Calculated properties

HSE run on V2Si (space group I4/mcm), on the lattice of Mo2Si finished: computed VBM–CBM gap = 0.00 eV
Hartree-Fock run on RuIn3 (space group P42/mnm), +1.2% biaxial strain in the (110) plane finished: computed VBM–CBM gap = 4.22 eV
HSEsol run on YCo3B2 (space group P6/mmm), at 5 GPa finished: computed VBM–CBM gap = 0.00 eV; vs experiment: YCo3B2 (P6/mmm) at ambient pressure: band gap 0 eV (a metal, no gap)
HSE run on LaTiCu2Ga (space group I-4m2), on the lattice of LaTiIr2Ga finished: computed VBM–CBM gap = 0.00 eV